Calculated properties

LAK on r2SCAN geometries predicts that an In atom (bonded to 4 O; 3.46 Å from the defect) at an O vacancy holding one H (charge +1; as H on metal; the missing O was bonded to 1 In, 1 Ga and 1 Zn; nearest metals Ga at 1.8 Å, Zn at 1.9 Å, In at 2.2 Å, In at 3.5 Å and Ga at 3.5 Å) in amorphous In-Ga-Zn-O (In:Ga:Zn = 2:1:2) (remark: such values missed their lab check, which had only other elements; a learned potential made the glass) has a ¹¹⁵In quadrupolar coupling constant C_Q of 317 MHz. r2SCAN+SOC + Boltzmann transport with a constant mean free path predicts that rock-salt AgF (Fm-3m, cubic) (DFT-r2SCAN optimised crystal structure) (remark: not checked against measurements; its Fermi surface is small, so slight doping could change this greatly; it has a gap, or nearly one, in some functional, so may be no metal; the lattice has imaginary phonons at 295 K in one or more functionals) has a transverse orbital magnetoresistance Δρ/ρ at Bλ = 100 T nm (averaged over three axes) of 2.0 %, a transverse orbital magnetoresistance Δρ/ρ at Bλ = 1000 T nm (averaged over three axes) of 74 %, a longitudinal orbital MR (three-axis average, field × mean free path = 100 T nm) of 0.078 % and a longitudinal orbital MR (three-axis average, field × mean free path = 1000 T nm) of 1.2 %. PBE0-D3(BJ)/SMD//B3LYP-D4 gives the cleavage of the Si–H bond in SiH(SiH3)2-H (Si cluster model) by aqueous OH⁻ (microsolvated by 2 extra waters, 1 mol/L etchant, associative route) (remark: this method missed its lab check) a complexation free energy at 25 °C (reactant complex minus separated reactants) of 31.9 kJ/mol, a G(TS1) − G(separated reactants) for Si–O formation at 25 °C of 41.4 kJ/mol, a relative free energy ΔG of the adduct IM1 at 25 °C (separated reactants taken as zero) of 26.0 kJ/mol, a Gibbs free energy of the second intermediate (bond cleaved, new group on the central atom) relative to the separated reactants at 25 °C of 43.0 kJ/mol and a relative Gibbs energy of the post-reaction complex (25 °C, separated reactants as zero) of -53.6 kJ/mol. r2SCAN-D4//ωB97X-D3(BJ) gives O⁻ production by DEA to gas-phase RuOI2 with RuI2 as the neutral fragment (remark: not checked against measurements; a ground state's spin is unsure) a 0 K thermochemical threshold energy of 3.27 eV. PBEsol on rescaled r2SCAN geometries gives an unsupported 3.14-nm-thick nanosheet with (100) faces, made of IrAl (Pm-3m, cubic) (21 atomic layers, symmetric Al termination) (remark: not checked against measurements) an energy ΔE above the bulk crystal at T = 0 K with Al metal as the reservoir for atoms in excess of stoichiometry of 0.094 eV/atom and an excess energy normalised by nominal surface area (T = 0 K, extra atoms referred to aluminum metal) of 1.77 J m-2. r2SCAN predicts that an unsupported 0.32-nm-thick nanosheet with (001) faces, made of RhSi (Pnma, orthorhombic) (4 atomic planes, both surfaces ending in Si 0.93 Å above the adjacent Rh plane as cut) (remark: not checked against measurements; the relaxation wasn't fully converged; magnetic here, unlike the bulk, perhaps spuriously) has an energy per atom relative to the bulk crystal at 0 K of 1.211 eV/atom and an energy relative to bulk, normalised to the nominal surface area (T = 0 K) of 2.26 J m-2. rev-vdW-DF2 gives an ordered monolayer of the carboxylic acid C13H26O2 (R-COOH → RCOO* + ½ H2, R = dodecyl) on pristine Co(0001) (4.76 molecules per square nanometre, with 1 in the computational cell) (remark: this kind of calculation missed its lab check) a monolayer height, measured from the uncoated surface's highest atom to the molecules' highest atom with H omitted of 15.5 Å. LC-ωPBE-D3(BJ)/SMD//B3LYP-D4 predicts that the aqueous cleavage of the Si-Si bond of SiH(OH)-SiH2 in the ring SiH(OH)(SiH2)4 (a cluster model of amorphous silicon) by F⁻ (microsolvated by 3 extra waters, 1 mol/L etchant, associative route) (remark: this method missed its lab check) has a Gibbs free energy of activation ΔG‡ at 25 °C for the greatest climb from the reactants or any previously reached minimum of 61.7 kJ/mol and a decadic logarithm of the Eyring–Polanyi rate per bond in s⁻¹ at 25 °C with etchant at 1 mol dm⁻³ of 2.0. optB88-vdW//rev-vdW-DF2 predicts that WHCp2 adsorbed on W(110) (remark: the same calculation in rev-vdW-DF2 missed its lab check) has a formation energy w.r.t. W(s) + CH4(g) + H2(g) of 7.92 eV. r2SCAN with HSE06 band edges gives lanthanum incorporated on the boron sublattice in zinc-blende BN a highest stable charge state of 2 e and a minimum stable charge state of 0.00 e. harmonic transition-state theory on optB88-vdW//rev-vdW-DF2 predicts that the reaction SiH2F* → SiHF* + H* on Si-terminated CoSi2(111) (remark: the same calculation in rev-vdW-DF2 missed its lab check on barriers) has a base-10 logarithm of the forward reaction rate constant in s⁻¹ at 200 °C of 10.3, a base-10 logarithm of the forward reaction rate constant in s⁻¹ at 300 °C of 10.7, a base-10 logarithm of the forward reaction rate constant in s⁻¹ at 400 °C of 10.9 and a 300 °C reverse rate constant per site at unit coverages, log10(k/s⁻¹) of 8.4. transition-state theory on r2SCAN+rVV10 gives one NH3 molecule in organosilicate glass (SiCOH) with CH3/Si = 1 (Si22C22O33H66 model) (bottleneck geometry for a single cell: centre to nearest atom of the empty glass 1.51 Å, shortest guest–glass separation H···H 2.10 Å) (remark: not checked against measurements; the glass is a bond-switching model; one of the path's saddles is unconfirmed, so the barrier may be too low; uncertain by an order of magnitude or more; a real film may be far more permeable) a log10 permeability coefficient (mol m⁻¹ s⁻¹ Pa⁻¹) for that cell at 25 °C, dilute gas of -14.5, a log10 permeability coefficient (mol m⁻¹ s⁻¹ Pa⁻¹) for that cell at 200 °C, dilute gas of -14.3 and a log10 permeability coefficient (mol m⁻¹ s⁻¹ Pa⁻¹) for that cell at 400 °C, dilute gas of -14.1.